Compound  System  Functional  Remark  Result
Hf-doped Σ5 (310)[001] symmetric tilt grain boundary of bcc Mo  one solute atom per 0.78 nm²  RPBE  the same calculation in r2SCAN missed its lab check  solute segregation energy to the lowest-energy site from a substitutional site in bulk Mo (negative if bound) -0.31 eV
Nb at the coincidence interface of Mo(110) with Ta-terminated WC-type TaN(0001)  one solute atom per 1.05 nm², matched at 15:14 surface cells, rotated by 0.4°, TaN strained by 1.4% and -0.7%  RPBE  not checked against measurements; an idealized interface, with no sites tried inside the TaN  solute segregation energy to the lowest-energy site from a substitutional site in bulk Mo (negative if bound) 0.04 eV
Co at the Mo/β-Si₃N₄ coincidence phase boundary, (110) plane of Mo against (0001) plane of β-Si₃N₄  substituting for Mo 1.0 Å from the interface plane, one solute atom per 1.05 nm², matched at 15:2 surface cells, rotated by 19.5°, Si3N4 strained by 3.6% and 1.5%  DFT-r2SCAN  not checked against measurements; an idealized interface, with no sites tried inside the Si3N4  solute binding energy relative to a substitutional site in bulk Mo, negative if bound -0.39 eV
sulfur at the coincidence-lattice interface between the (110) face of Mo and the (001) face of TiN  one solute atom per 0.84 nm², matched at 12:10 surface cells, rotated by 26.2°, TiN strained by -1.9% and -4.1%  RPBE  not checked against measurements; an idealized interface, with no sites tried inside the TiN  solute segregation energy to the lowest-energy site from a substitutional site in bulk Mo (negative if bound) -3.12 eV